DFT results

formula & symmetry & theory & remark & mixing energy relative to ScPtNiZn and ScPtNiIn in the I-4m2 structure [meV/atom] \\
\hline
Sc2Pt2Ni2ZnIn & P-4m2 & r²SCAN & doubtful: the cell and its end members may not have kept one structure & 21.39 \\